Computed values

## NiFeF₆ (No. 148), at 2 GPa
r2SCAN results
net magnetic moment μ: 0.8 μB per atom

## CoLiCs₂F₆ (No. 164)
PBE0-1/3 results
net magnetic moment μ: 0.4 μB per atom